DFT results

YZrPt6 [P4/mmm] was studied in DFT-r2SCAN, where its total magnetic moment per atom equals 0.00 μB per atom.

Ag2ZnIn2S5 [C2221] was studied in DFT-r2SCAN, where its K$_0$ equals 63 GPa.

orthorhombic Sr$_2$CuCoN$_2$ [Pmmm] was studied in DFT-r2SCAN, where its volume equals 17.1 Å3/atom.

Within strained cells' stresses (r2SCAN+rVV10), half-Heusler ScNiBi is found to have a longitudinal elastic constant c$_l$ (input to AMSET) of 187 GPa.

SnNb2O6 [C2/c] was studied in r2SCAN's bands fitted to HSE06's (with spin-orbit coupling), where its E$_g$ of the adopted band structure in HSE06 with spin-orbit interaction equals 2.65 eV.

tetragonal Y$_5$Bi$_4$Te [I4/m] was studied in Eliashberg theory (on r2SCAN's linear response, with PBEsol's spin-orbit correction), where its r2SCAN electronic specific heat coefficient γ, including any spin-orbit correction equals 7.30 mJ/(mol K²), its anisotropic Migdal–Eliashberg critical temperature T$_c$ (r²SCAN, SOC-corrected where applicable) equals 0.0 K, its dimensionless e-ph coupling constant equals 0.18, its T$_c$ (isotropic Migdal–Eliashberg) equals 0.0 K, its λ$_{ep}$⟨(ħω)²⟩ in r²SCAN, including any correction for spin–orbit coupling equals 39 meV² and its logarithmic moment ω$_{log}$ of the Eliashberg spectral function at the r2SCAN level, after any spin-orbit correction equals 13.1 meV.

cubic TiV$_2$O$_7$ [Pa$\bar{3}$] was studied in DFT-r2SCAN, where its static ε$_r$ equals 44.6.

rhombohedral Rh$_2$Sn$_3$S$_3$ [R$\bar{3}$] was studied in DFT-r2SCAN, where its formation energy from the elements equals -0.64 eV per atom.